Computed values

Compound; Symmetry; System; Functional; Calculated band gap [eV]
Ta3Al3C5; P63/mmc; +1% uniaxial strain along [1-100], other dimensions held; DFT (PBEsol); 0.00